First-principles data

Task: estimate the r2SCAN+rVV10//rev-vdW-DF2 result for RuSi(110) (CsCl type, Ru/Si-terminated): cyclo[CH(SiH2)CHCHCHCH]* → cyclo[CH(SiH)CHCHCHCH]* + H* (remark: the same calculation in rev-vdW-DF2 missed its lab check).
Answer: activation barrier from the adsorbed reactant 0.55 eV

Q: What does r2SCAN+rVV10//rev-vdW-DF2 give for C2H4(ads) → 2 CH2(ads) on Cu(111) (remark: the same calculation in rev-vdW-DF2 missed its lab check; the saddle has no imaginary mode on a rigid slab)?
A: The activation barrier from the adsorbed reactant is 1.65 eV and the energy of the transition state relative to the gas-phase reactant is 0.99 eV.